Simulation summary

formula	system	method	remark	result
gaseous GaMe(dmae)	name: (2-dimethylaminoethoxo)(methyl)gallium	G0W0@ωB97X-D3(BJ)//ωB97X-D3(BJ)	not checked against measurements	binding energy of occupied level 1, counted from the highest, with levels of like energy grouped 6.5 eV; binding energy of occupied level 2, counted from the highest, with levels of like energy grouped 9.1 eV; binding energy of occupied level 3, counted from the highest, with levels of like energy grouped 9.4 eV; binding energy of occupied level 4, counted from the highest, with levels of like energy grouped 9.6 eV; binding energy of occupied level 5, counted from the highest, with levels of like energy grouped 9.9 eV; binding energy of occupied level 6, counted from the highest, with levels of like energy grouped 10.1 eV
gaseous Ru(acac)3	name: tris(acetylacetonato)ruthenium	G0W0@ωB97X-D3(BJ)//ωB97X-D3(BJ)	not checked against measurements	binding energy of occupied level 1, counted from the highest, with levels of like energy grouped 7.2 eV; binding energy of occupied level 2, counted from the highest, with levels of like energy grouped 7.2 eV; binding energy of occupied level 3, counted from the highest, with levels of like energy grouped 7.6 eV; binding energy of occupied level 4, counted from the highest, with levels of like energy grouped 7.6 eV; binding energy of occupied level 5, counted from the highest, with levels of like energy grouped 7.7 eV; binding energy of occupied level 6, counted from the highest, with levels of like energy grouped 8.4 eV
gaseous P(O)H2	name: dihydridooxophosphorus	G0W0@ωB97X-D3(BJ)//ωB97X-D3(BJ)	not checked against measurements	binding energy of occupied level 1, counted from the highest, with levels of like energy grouped 9.9 eV; binding energy of occupied level 2, counted from the highest, with levels of like energy grouped 11.5 eV; binding energy of occupied level 3, counted from the highest, with levels of like energy grouped 11.9 eV; binding energy of occupied level 4, counted from the highest, with levels of like energy grouped 12.4 eV; binding energy of occupied level 5, counted from the highest, with levels of like energy grouped 13.8 eV; binding energy of occupied level 6, counted from the highest, with levels of like energy grouped 14.3 eV
gaseous InF3(SMe2)	name: (dimethyl sulfide)trifluoroindium	G0W0@ωB97X-D3(BJ)//ωB97X-D3(BJ)	-	binding energy of occupied level 1, counted from the highest, with levels of like energy grouped 11.2 eV
gaseous Co(allyl)	name: (allyl)cobalt	G0W0@ωB97X-D3(BJ)//ωB97X-D3(BJ)	not checked against measurements	binding energy of occupied level 1, counted from the highest, with levels of like energy grouped 6.6 eV; binding energy of occupied level 2, counted from the highest, with levels of like energy grouped 7.2 eV; binding energy of occupied level 3, counted from the highest, with levels of like energy grouped 7.6 eV; binding energy of occupied level 4, counted from the highest, with levels of like energy grouped 7.7 eV; binding energy of occupied level 5, counted from the highest, with levels of like energy grouped 8.7 eV; binding energy of occupied level 6, counted from the highest, with levels of like energy grouped 8.9 eV
gaseous Hf(OMe)4(NMe3)	name: tetramethoxo(trimethylamine)hafnium	G0W0@ωB97X-D3(BJ)//ωB97X-D3(BJ)	not checked against measurements	binding energy of occupied level 1, counted from the highest, with levels of like energy grouped 9.5 eV; binding energy of occupied level 2, counted from the highest, with levels of like energy grouped 10.0 eV; binding energy of occupied level 3, counted from the highest, with levels of like energy grouped 10.2 eV; binding energy of occupied level 4, counted from the highest, with levels of like energy grouped 10.4 eV; binding energy of occupied level 5, counted from the highest, with levels of like energy grouped 10.6 eV; binding energy of occupied level 6, counted from the highest, with levels of like energy grouped 13.1 eV
gaseous WCl	name: tungsten monochloride	G0W0@ωB97X-D3(BJ)//ωB97X-D3(BJ)	not checked against measurements	binding energy of occupied level 1, counted from the highest, with levels of like energy grouped 8.2 eV; binding energy of occupied level 2, counted from the highest, with levels of like energy grouped 8.6 eV; binding energy of occupied level 3, counted from the highest, with levels of like energy grouped 9.0 eV; binding energy of occupied level 4, counted from the highest, with levels of like energy grouped 11.4 eV; binding energy of occupied level 5, counted from the highest, with levels of like energy grouped 11.9 eV; binding energy of occupied level 6, counted from the highest, with levels of like energy grouped 12.5 eV
gaseous CuCp(OH2)	name: aqua(cyclopentadienyl)copper	G0W0@ωB97X-D3(BJ)//ωB97X-D3(BJ)	not checked against measurements	binding energy of occupied level 1, counted from the highest, with levels of like energy grouped 7.0 eV; binding energy of occupied level 2, counted from the highest, with levels of like energy grouped 8.6 eV; binding energy of occupied level 3, counted from the highest, with levels of like energy grouped 9.0 eV; binding energy of occupied level 4, counted from the highest, with levels of like energy grouped 9.6 eV; binding energy of occupied level 5, counted from the highest, with levels of like energy grouped 12.2 eV; binding energy of occupied level 6, counted from the highest, with levels of like energy grouped 12.4 eV
gaseous ZrCpH2	name: (cyclopentadienyl)dihydridozirconium	G0W0@ωB97X-D3(BJ)//ωB97X-D3(BJ)	not checked against measurements	binding energy of occupied level 1, counted from the highest, with levels of like energy grouped 6.6 eV; binding energy of occupied level 2, counted from the highest, with levels of like energy grouped 9.2 eV; binding energy of occupied level 3, counted from the highest, with levels of like energy grouped 9.6 eV; binding energy of occupied level 4, counted from the highest, with levels of like energy grouped 9.8 eV; binding energy of occupied level 5, counted from the highest, with levels of like energy grouped 10.1 eV; binding energy of occupied level 6, counted from the highest, with levels of like energy grouped 13.6 eV
gaseous TeCl	name: tellurium monochloride	G0W0@ωB97X-D3(BJ)//ωB97X-D3(BJ)	not checked against measurements	binding energy of occupied level 1, counted from the highest, with levels of like energy grouped 8.5 eV; binding energy of occupied level 2, counted from the highest, with levels of like energy grouped 8.9 eV; binding energy of occupied level 3, counted from the highest, with levels of like energy grouped 9.8 eV; binding energy of occupied level 4, counted from the highest, with levels of like energy grouped 12.2 eV; binding energy of occupied level 5, counted from the highest, with levels of like energy grouped 12.5 eV; binding energy of occupied level 6, counted from the highest, with levels of like energy grouped 12.8 eV
gaseous MoPhCl5	name: pentachloro(phenyl)molybdenum	G0W0@ωB97X-D3(BJ)//ωB97X-D3(BJ)	not checked against measurements	binding energy of occupied level 1, counted from the highest, with levels of like energy grouped 9.3 eV; binding energy of occupied level 2, counted from the highest, with levels of like energy grouped 9.7 eV; binding energy of occupied level 3, counted from the highest, with levels of like energy grouped 10.2 eV; binding energy of occupied level 4, counted from the highest, with levels of like energy grouped 10.5 eV; binding energy of occupied level 5, counted from the highest, with levels of like energy grouped 10.9 eV; binding energy of occupied level 6, counted from the highest, with levels of like energy grouped 11.1 eV
gaseous HfCl3(OtBu)	name: (tert-butoxo)trichlorohafnium	G0W0@ωB97X-D3(BJ)//ωB97X-D3(BJ)	not checked against measurements	binding energy of occupied level 1, counted from the highest, with levels of like energy grouped 11.2 eV; binding energy of occupied level 2, counted from the highest, with levels of like energy grouped 11.6 eV; binding energy of occupied level 3, counted from the highest, with levels of like energy grouped 12.0 eV; binding energy of occupied level 4, counted from the highest, with levels of like energy grouped 12.4 eV; binding energy of occupied level 5, counted from the highest, with levels of like energy grouped 12.9 eV; binding energy of occupied level 6, counted from the highest, with levels of like energy grouped 13.3 eV